Calculated properties

Hf3Zr2TiN6 (C2/m) by DFT-PBE => DOS within ~0.4 eV of E$_{F}$ 0.334 states/eV per atom